GaFe3Si2 (P6/mmm, no. 191) by r²SCAN → net magnetic moment μ 0.00 μB per atom
Y6P5 (C2/m) by r2SCAN+rVV10 → rigidity modulus 56 GPa, modulus of elasticity in tension 136 GPa